Crystal  Symmetry  Case  Theory  Volume [Å³ per atom]
SnZnCa2  Fm-3m  -  r²SCAN  26.6
Ta2GaC MAX phase  P63/mmc  -  PET-OMat-S (machine-learned potential)  14.5
CsIF2  R-3m  -  PBEsol  32.3
SrBa4O5  I4/m  -  SCAN+rVV10  20.2
Zn4SnSe5  I-4m2  -  PBEsol  24.8
MoTaCN  P3m1  ε_biax = -0.5% in the (0001) plane  r²SCAN  10.6
PtAg2I3Br  Amm2  -  LDA  28.2
Cu6PtNi  P4/mmm  -  PET-OMat-S (machine-learned potential)  12.2